Calculated properties

| compound | symmetry | theory | shear elastic modulus [GPa] | elastic modulus (E) [GPa] | expt. |
|---|---|---|---|---|---|
| Li1 Mn1 Pd14 S16 | Cm, No. 8 | DFT-r2SCAN | 30 | 83 | - |
| Fe2P-type Pt2Ge | P-62m, No. 189 | DFT-r2SCAN | 34 | 97 | - |
| In6 Ni3 Te1 | Fmm2, No. 42 | DFT-r2SCAN | 32 | 85 | - |
| tantalum nitride | P-6m2, No. 187 | DFT-r2SCAN | 230 | 566 | TaN (hexagonal): Young's modulus 590 GPa |
| In1 Lu2 Ni2 | Cmmm, No. 65 | DFT-r2SCAN | 44 | 113 | - |
| Au1 Pd1 | I4_1/amd, No. 141 | DFT-r2SCAN | 47 | 129 | - |
| Bi2 Ca1 Pa1 | R-3m, No. 166 | DFT-r2SCAN | 28 | 70 | - |
| Al4 Ge1 Ir1 Sc1 Si1 | R3m, No. 160 | DFT-r2SCAN | 52 | 133 | - |